{"compound": "Sc₆PtSn₂", "space_group": "P31m", "system": "neutral Ptᵢ defect, 27-atom host supercell, chemical potentials taken from the elemental phases", "method": "r²SCAN", "formation energy [eV]": -0.8}
{"compound": "(100)-oriented Co₄PtNi₈ surface", "space_group": "C2/m", "system": "film 7.8 angstroms in thickness", "method": "HSE06", "E_vac − EF [eV]": 4.1}
{"compound": "ScPtSn", "space_group": "F-43m", "method": "PBEsol", "electronic DOS in a window of about ±0.2 eV centered on the Fermi energy [states/eV per atom]": 0.898, "avg. Fermi velocity vF [10⁵ m/s]": 3.514}
{"compound": "La₂Pt₃AuAl₄", "space_group": "P4̄m2", "system": "neutral V_{Pt} defect (5-fold site), 40 atoms/cell", "method": "r²SCAN", "electronic DOS in a window of about ±0.4 eV centered on the Fermi energy [states/eV per atom]": 0.624}